DD-PBE0 run on F on O's site in amorphous In-Ga-Zn oxide (In:Ga:Zn = 4:2:3), at an O site originally bonded to In at 2.05 Å, In at 2.10 Å, In at 2.11 Å (remark: a learned potential made the glass; not checked against measurements; one site in one model) finished: incorporation energy of ½F2 into the O vacancy (initial charge 0, final charge +1, Fermi energy at the CBM, negative if exothermic) = -3.87 eV, incorporation energy of ½F2 into the O vacancy (initial charge +2, final charge +1, Fermi energy at the CBM, negative if exothermic) = -5.05 eV
PBEsol ΔSCF on r²SCAN+rVV10 geometries run on bare (111) surface of cubic bixbyite In2O3, surface In atom (bonded to 5 O, and to Cl of the adsorbate; 1.0 Å below the adsorbate-free surface's top heavy atom; one of 2 alike) beside reacted SiMe3Cl (split into C3H9Si (on O) and Cl (on In)), surface concentration Γ = 0.56 nm⁻² (remark: its lab check passed, but had no case like this; other products may be lower) finished: In 3d5/2 CLS relative to the substrate component = 0.19 eV
transition-state theory on PBEsol with r²SCAN+rVV10's prefactor run on Ru/Cu(110) (single adatom, 3% biaxial tensile strain) (remark: not checked against measurements; the adatom is metastable, as it's lower once it enters or rearranges the surface; the prefactor is assumed, and may be tenfold off) finished: adatom-surface atom exchange rate per path at 25 °C = 2.3e+06 s⁻¹, adatom-surface atom exchange rate per path at 100 °C = 3.8e+07 s⁻¹, adatom-surface atom exchange rate per path at 250 °C = 9e+08 s⁻¹, adatom-surface atom exchange rate per path at 400 °C = 5.2e+09 s⁻¹
CCSD(T)//ωB97X-D3(BJ) run on H⁺ fragment ion production via e⁻ + WHF2 → WF2 + H⁺ + 2e⁻ in the gas phase (remark: not checked against measurements; a ground state's spin is unsure) finished: thermochemical threshold at 0 K = 16.11 eV